Simulation summary

gaseous Nb(OEt)3, name: triethoxoniobium by binary-encounter-Bethe (BEB) theory on Hartree-Fock orbitals with an ωB97M-V threshold (remark: not checked against measurements; Hartree-Fock's electronic state may differ from DFT's) -> maximum total electron ionization cross section σ_max 25.8 Å², peak position of the electron-impact ionization cross section 78 eV